A neutral antimony antisite on the silicon site in triclinic Y$_6$Si$_2$SbTe$_3$ in P$\bar{1}$, triclinic (36-site supercell) was studied in DFT-HSE06, where its density of electronic states g(E) within roughly 0.4 eV on either side of the Fermi level equals 0.235 states/eV per atom.
Within DFT-r2SCAN, P substituting for C in Nb4C2SiGe in P-6m2 (1 in 8) is found to have a density of electronic states g(E) within roughly 0.4 eV on either side of the Fermi level of 0.361 states/eV per atom.
A neutral aluminum antisite on the titanium site in trigonal Al$_2$Ti$_6$N in P$\bar{3}$m1, trigonal (27-site supercell) was studied in DFT-PBEsol, where its density of electronic states g(E) within roughly 0.4 eV on either side of the Fermi level equals 0.934 states/eV per atom.
Within r²SCAN+rVV10, Sn substituting for Ta (site 2 of 2) in 6R-TaS2 in R3m (1 in 8) is found to have a density of electronic states g(E) within roughly 0.4 eV on either side of the Fermi level of 0.412 states/eV per atom.
A neutral germanium monovacancy (5-fold site) in tetragonal Cu$_4$PdCa$_2$Ge$_3$ in P$\bar{4}$m2, tetragonal (30-site supercell) was studied in DFT-r2SCAN, where its density of electronic states g(E) within roughly 0.4 eV on either side of the Fermi level equals 0.400 states/eV per atom.
Within rMS-RPBEl, mercury replacing silver in tetragonal AgCr$_2$S$_4$ in I4$_1$/amd, tetragonal (substituted fraction x = 1/4) is found to have a density of electronic states g(E) within roughly 0.4 eV on either side of the Fermi level of 0.338 states/eV per atom, a spin polarisation in the vicinity of the Fermi level of 67.48 %, a net magnetic moment of the simulation cell (spin only) of 21.28 μ_B and a largest local magnetic moment (spin contribution) of 2.903 μ_B.
Within DFT (LDA), Si substituting for Ge (site 7 of 9) in Sn5Ge9 in Imm2 (1 in 18) is found to have a density of electronic states g(E) within roughly 0.4 eV on either side of the Fermi level of 0.091 states/eV per atom.
A neutral tin monovacancy (9-fold site) in hexagonal SnPd$_2$ in P$\bar{6}$2m, hexagonal (27-site supercell) was studied in DFT-HSE06, where its density of electronic states g(E) within roughly 0.4 eV on either side of the Fermi level equals 0.306 states/eV per atom.